Calculated properties

At the DD-RSH-CAM level, a neutral missing calcium atom in VCa2O3 (C2/m, #12) (supercell of 48 atoms) shows a theoretical electronic gap between occupied and empty levels of 1.321 eV, a M_tot per cell of 0.000 μB and a largest atomic spin magnetic moment of 2.443 μB.

According to AK13, chromium replacing silicon in beta-K2SO4-type Ba2SiO4 (1 of 4 replaced) has a theoretical electronic gap between occupied and empty levels of 1.990 eV.

At the DD-RSH-CAM level, copper replacing indium in wolframite NbInO4 (x_Cu = 25%) shows a theoretical electronic gap between occupied and empty levels of 3.687 eV, a M_tot per cell of 2 μB and a largest atomic spin magnetic moment of 1.303 μB.

According to HSE06+D3(BJ), YbOBr (P4/nmm, #129) (remark: 4f levels left out) has a theoretical electronic gap between occupied and empty levels of 5.542 eV.

According to r2SCAN+rVV10, manganese replacing silicon in β-Si3N4 (1 of 18 replaced) has a theoretical electronic gap between occupied and empty levels of 0.455 eV.

According to optB88-vdW+U, germanium replacing oxygen (next to 1 Mg and 2 Mo) in wolframite-type MoMgO4 (1 of 16 replaced) has a theoretical electronic gap between occupied and empty levels of 0.000 eV.

According to SCAN, Hg substituting for Ga (site 3 of 4) in Ga2PAs (R3) (12.5% Hg) has a theoretical electronic gap between occupied and empty levels of 0.000 eV.

At the evGW0@r2SCAN level, titanium replacing zirconium in ZrS (I41md, #109) (1 of 18 replaced) (remark: doubtful) shows a theoretical electronic gap between occupied and empty levels of 0.124 eV.